Computed values

Calculations on PdHgNa₂F₆ in P2₁/c with r²SCAN yield a magnetic moment per atom of 0.00 μB per atom. With r2SCAN+rVV10, we obtain for Lu₃RbO₅ in R3m a volume per atom of 14.5 Å³ per atom.